Q: What does r2SCAN give for orthorhombic Ba2AuSi3 [No. 70]?
A: The states at the Fermi level per eV per atom of its element (Ba 5d) is 0.18, the states at the Fermi level per eV per atom of its element (Au 5d) is 0.030 and the states at the Fermi level per eV per atom of its element (Si 3p) is 0.14.